DFT results

CaSb2F12 (C2) / r2SCAN and r2SCAN+rVV10 (remark: signs depend on the cell's orientation) / lattice contribution to the linear electro-optic coefficient r61 -0.52 pm/V / lattice contribution to the linear electro-optic coefficient r22 0.44 pm/V / lattice contribution to the linear electro-optic coefficient r12 -0.41 pm/V / lattice contribution to the linear electro-optic coefficient r41 0.11 pm/V / lattice contribution to the linear electro-optic coefficient r52 -0.10 pm/V / lattice contribution to the linear electro-optic coefficient r32 -0.07 pm/V
Ge2OF4 (Cc) / r2SCAN and r2SCAN+rVV10 (remark: signs depend on the cell's orientation) / lattice contribution to the linear electro-optic coefficient r33 5.75 pm/V / lattice contribution to the linear electro-optic coefficient r11 5.13 pm/V / lattice contribution to the linear electro-optic coefficient r62 2.88 pm/V / lattice contribution to the linear electro-optic coefficient r53 2.90 pm/V / lattice contribution to the linear electro-optic coefficient r13 -3.54 pm/V / lattice contribution to the linear electro-optic coefficient r42 2.61 pm/V
Ni4Ti2HfSb4 (I-42m) / DFT (r2SCAN) (remark: signs depend on the cell's orientation) / lattice contribution to the linear electro-optic coefficient r41 -0.43 pm/V / lattice contribution to the linear electro-optic coefficient r63 -0.50 pm/V
Ga2Ag2Te3S (C2) / r2SCAN and r2SCAN+rVV10 (remark: signs depend on the cell's orientation) / lattice contribution to the linear electro-optic coefficient r63 -0.80 pm/V / lattice contribution to the linear electro-optic coefficient r12 0.89 pm/V / lattice contribution to the linear electro-optic coefficient r52 -0.37 pm/V / lattice contribution to the linear electro-optic coefficient r41 -0.34 pm/V / lattice contribution to the linear electro-optic coefficient r43 -0.72 pm/V / lattice contribution to the linear electro-optic coefficient r32 -0.53 pm/V
Cu3TaTeSe2S (Cm) / DFT (r2SCAN) (remark: signs depend on the cell's orientation) / lattice contribution to the linear electro-optic coefficient r13 -0.16 pm/V / lattice contribution to the linear electro-optic coefficient r51 -0.15 pm/V / lattice contribution to the linear electro-optic coefficient r21 -0.01 pm/V / lattice contribution to the linear electro-optic coefficient r23 0.12 pm/V / lattice contribution to the linear electro-optic coefficient r42 0.22 pm/V / lattice contribution to the linear electro-optic coefficient r62 0.21 pm/V
ZnMgO2 (P3m1) / DFT (r2SCAN) (remark: signs depend on the cell's orientation) / lattice contribution to the linear electro-optic coefficient r13 -1.02 pm/V / lattice contribution to the linear electro-optic coefficient r51 -0.84 pm/V / lattice contribution to the linear electro-optic coefficient r22 -0.27 pm/V / lattice contribution to the linear electro-optic coefficient r33 -1.03 pm/V
InZn2AgS4 (I-42m) / DFT (r2SCAN) (remark: signs depend on the cell's orientation) / lattice contribution to the linear electro-optic coefficient r41 1.14 pm/V / lattice contribution to the linear electro-optic coefficient r63 0.85 pm/V
ZnCd2MgSe4 (I-4) / r2SCAN and r2SCAN+rVV10 (remark: signs depend on the cell's orientation) / lattice contribution to the linear electro-optic coefficient r63 0.71 pm/V / lattice contribution to the linear electro-optic coefficient r41 0.38 pm/V / lattice contribution to the linear electro-optic coefficient r51 0.04 pm/V / lattice contribution to the linear electro-optic coefficient r13 0.02 pm/V
ZnMgSeS (R3m) / DFT (r2SCAN) (remark: signs depend on the cell's orientation) / lattice contribution to the linear electro-optic coefficient r22 0.01 pm/V / lattice contribution to the linear electro-optic coefficient r33 -0.09 pm/V / lattice contribution to the linear electro-optic coefficient r13 -0.15 pm/V / lattice contribution to the linear electro-optic coefficient r51 0.17 pm/V
GaAl3P4 (P-43m) / DFT (r2SCAN) (remark: signs depend on the cell's orientation) / lattice contribution to the linear electro-optic coefficient r41 0.50 pm/V
AlCo2Nb2Sb (I-42d) / DFT (r2SCAN) (remark: signs depend on the cell's orientation) / lattice contribution to the linear electro-optic coefficient r63 0.79 pm/V / lattice contribution to the linear electro-optic coefficient r41 0.74 pm/V
Ag2GeS3 (Cmc2_1) / DFT (r2SCAN) (remark: signs depend on the cell's orientation) / lattice contribution to the linear electro-optic coefficient r51 2.62 pm/V / lattice contribution to the linear electro-optic coefficient r33 -2.73 pm/V / lattice contribution to the linear electro-optic coefficient r13 1.58 pm/V / lattice contribution to the linear electro-optic coefficient r23 1.34 pm/V / lattice contribution to the linear electro-optic coefficient r42 0.88 pm/V